Task: estimate the SCAN result for Al3 Ba1 H3 Ra2 Si3 in R3 (remark: doubtful: it includes the strain energy of another functional's geometry).
Answer: enthalpy of mixing ΔH_mix from the P3m1 end members RaAlSiH and BaAlSiH 1.928 meV/atom